r2SCAN-L run on MgTi2C (P6_3/mmc, hexagonal) finished: heat of formation = -0.54 eV atom⁻¹
PET-MAD-S 1.6 (machine-learned potential) run on Ta5TiN6 (Imm2, orthorhombic) finished: heat of formation = -1.38 eV atom⁻¹
GGA-PBEsol run on CaMgAg (I4mm, tetragonal) finished: heat of formation = -0.20 eV atom⁻¹
TM run on CdCo2O3 (P3m1, trigonal) (remark: not the ground state) finished: heat of formation = -0.82 eV atom⁻¹
r2SCAN+SOC run on Ta2MoIr (Fm-3m) finished: heat of formation = -0.46 eV atom⁻¹
SCAN run on RbAlPH (P6_3mc, hexagonal) finished: heat of formation = -0.60 eV atom⁻¹
PBEsol+D3(BJ) run on LiCuGa2Se4 (I-4, tetragonal) (remark: doubtful: it includes the strain energy of another functional's geometry) finished: heat of formation = -0.60 eV atom⁻¹
OFR2 run on Y3PdAg2 (P-3m1, trigonal) finished: heat of formation = -0.49 eV atom⁻¹
revTPSS run on TiV3Mo2C3 (P3m1, trigonal) (remark: doubtful: it includes the strain energy of another functional's geometry) finished: heat of formation = -0.47 eV atom⁻¹
r2SCAN+rVV10 run on BaMgIn3 (I-4m2) finished: heat of formation = -0.50 eV atom⁻¹
r²SCAN run on KTlH2I4 (I422, tetragonal) finished: heat of formation = -0.73 eV atom⁻¹
rev-vdW-DF2 run on Ca3Mg3Ge2O2 (Fmm2, orthorhombic) (remark: doubtful: it includes the strain energy of another functional's geometry) finished: heat of formation = -1.44 eV atom⁻¹
HSE run on AuBiOTe (P4/nmm, tetragonal) finished: heat of formation = -0.46 eV atom⁻¹
GGA-PBEsol run on K2Ag2ThS4 (C2/m, monoclinic) finished: heat of formation = -1.21 eV atom⁻¹
r²SCAN run on BaMg2Au2 (I4/mmm, tetragonal) finished: heat of formation = -0.65 eV atom⁻¹
r2SCAN+rVV10 run on Al4NP3 (Amm2, orthorhombic) finished: heat of formation = -0.73 eV atom⁻¹
GGA-PBEsol run on Au4Ag (I4/mmm, tetragonal) finished: heat of formation = -0.02 eV atom⁻¹
HSE run on triclinic ruthenium tetraphosphide finished: heat of formation = -0.62 eV atom⁻¹
AM05 run on Y3Zn2Ga (P-3m1) (remark: doubtful: it includes the strain energy of another functional's geometry) finished: heat of formation = -0.42 eV atom⁻¹
rev-vdW-DF2 run on Au4H4Se3S (Cm, monoclinic) (remark: doubtful: it includes the strain energy of another functional's geometry) finished: heat of formation = 0.01 eV atom⁻¹
GGA-PBEsol run on Zr8CN (Fm-3m, cubic) finished: heat of formation = -0.55 eV atom⁻¹
LDA run on Pb3SnSe4 (Cmmm) (remark: doubtful: it includes the strain energy of another functional's geometry) finished: heat of formation = -0.48 eV atom⁻¹
LDA run on SrAs2 (P2_1/m, monoclinic) (remark: doubtful: it includes the strain energy of another functional's geometry) finished: heat of formation = -0.79 eV atom⁻¹
HSE run on Cs4K2Rb2Se3S (Fmm2, orthorhombic) finished: heat of formation = -1.13 eV atom⁻¹